First-principles data

crystal & symmetry & case & functional & remark & bulk modulus B_0 [GPa] & experiment \\
\hline
Sn2Ge3Si3 & Cm & - & PET-MAD-S 1.6 (machine-learned potential) & - & 63 & - \\
cubic Hf4Mg3SnO12 & Im-3, no. 204 & - & MACE-MPA-0 (machine-learned potential) & - & 186 & - \\
fcc iron & Fm-3m, no. 225 & - & PET-OMat-S (machine-learned potential) & not the ground state & 106 & bulk modulus 127 GPa (fcc, zero-pressure value from linear pressure fit, synchrotron X-ray diffraction) \\
cubic perovskite lead metastannate & - & under an applied pressure of 5 GPa & revTPSS & - & 191 & - \\
orthorhombic ordered AlAs0.75Sb0.25 & Pmm2, no. 25 & - & LAK & - & 66 & - \\
TaRu2Al & P4/mmm & - & PET-OMat-S (machine-learned potential) & - & 219 & - \\
bcc molybdenum & - & - & DFT (PBE) & - & 260 & bulk modulus 261.2 GPa \\
rhombohedral Fe2Pt3Co3 & R3m, no. 160 & - & MACE-MPA-0 (machine-learned potential) & - & 192 & - \\